Calculated properties

| Formula | Method | Remark | Work of separation [J/m²] | Work of adhesion (at most twice the metal's surface energy) [J/m²] | Contact angle [degrees] |
|---|---|---|---|---|---|
| Cu3Au(111)/Si2N2O(110) stack | r²SCAN+rVV10 | this method failed its lab check | 1.71 | 1.71 | 87 |